Simulation summary

Compound; Space group; Functional; Remark; Magnetization M [μB/atom]
CrV₂MoO₆ (chromium vanadium molybdenum oxide); No. 146; HSE06; doubtful; 0.00